Compound; Symmetry; Case; Functional; Remark; E_form [eV]
cadmium zirconium oxide Cd₂ZrO₄; No. 227; neutral zirconium vacancy (VZr), 28-atom simulation cell, with respect to the elemental phases; MACE-MPA-0 (machine-learned potential); -; 13.40
Pd-Ga compound Pd₃Ga₇; No. 229; neutral gallium vacancy (VGa) (4-fold site), Ga-rich environment, 40 atoms per supercell; SevenNet-l3i5 (machine-learned potential); -; 0.82
indium aluminum nitride InAlN₂; No. 156; neutral aluminum-on-indium antisite defect (AlIn), 36-atom simulation cell, with respect to the elemental phases; PBEsol; -; -3.25
lithium orthothioborate; No. 62; neutral sulfur vacancy (VS) (site 1 of 2), 28-atom simulation cell, with respect to the elemental phases; PET-OMat-S (machine-learned potential); -; 3.94
YGe₂InTe₅; No. 156; neutral germanium vacancy (VGe) (site 1 of 2), 36-atom simulation cell, with respect to the elemental phases; vdW-DF-cx; doubtful: it includes the strain energy of another functional's geometry; 0.72
SnSiO4; P-421m; neutral Sn vacancy, 24-atom cell, from the pure elements; PET-OMat-S (machine-learned potential); -; 9.49
maldonite (Au₂Bi); -; neutral gold vacancy (VAu), Bi-rich environment, 24 atoms per supercell; PET-OMAD-S (machine-learned potential); -; 0.61
Ga₅P₃AsSb; No. 8; neutral phosphorus vacancy (VP) (site 3 of 3), 30-atom simulation cell, with respect to the elemental phases; r2SCAN; -; 3.58